First-principles data

Q: What does r2SCAN give for the (100) face of Y3C4 [P4/mnc] (outermost layer Y (out of Y3C3), subsurface Y2C (out of Y3C3), YC2 (out of Y3C3), 2 C, Y2C3 (out of Y3C3) and Y3C4)?
A: The isotropic part of the surface stress tensor (positive for tension) is -0.3 N/m.

Task: estimate the r2SCAN result for the (001) face of ScAg2 [I4/mmm] (outermost layer Ag, subsurface Sc).
Answer: isotropic part of the surface stress tensor (positive for tension) 1.5 N/m

Task: estimate the r2SCAN result for the (101) face of tetragonal diplatinum silicide (outermost layer Pt, subsurface Si).
Answer: isotropic part of the surface stress tensor (positive for tension) -0.5 N/m

Task: estimate the r2SCAN result for the (100) face of Ba4Cu2O7 [P21/c] (outermost layer Ba2O2, subsurface Cu2O3).
Answer: isotropic part of the surface stress tensor (positive for tension) 1.8 N/m

Task: estimate the r2SCAN+rVV10 result for the (20-1) surface of Rb2GeS3 [C2/m] (ending in Rb over S).
Answer: isotropic part of the surface stress tensor (positive for tension) 0.3 N/m

Q: What does r2SCAN give for the (001) face of Sc4AsS2 [Cmcm] (outermost layer a half-occupied layer of ScAs, subsurface Sc)?
A: The isotropic part of the surface stress tensor (positive for tension) is 0.5 N/m.

Q: What does r2SCAN give for the (101) face of MgTiN2 [I41/amd] (outermost layer MgN, subsurface TiN)?
A: The isotropic part of the surface stress tensor (positive for tension) is 0.0 N/m.

Q: What does r2SCAN give for the (100) face of HfGe [Fm-3m] (outermost layer HfGe, subsurface HfGe)?
A: The isotropic part of the surface stress tensor (positive for tension) is 2.7 N/m.